We ran r²SCAN on the CsCl-type OsAl (2 3 1) planar fault (initial APB vector 1/2[1 -1 1], final vector ≈ [0.65 -0.62 0.57]) (remark: it slid to another displacement vector as it relaxed) and found that its ΔV/A is 0.10 Å, its closest Al-Al approach is 2.55 Å, its shortest Al–Os interatomic distance is 2.50 Å and its closest Os-Os approach is 2.47 Å.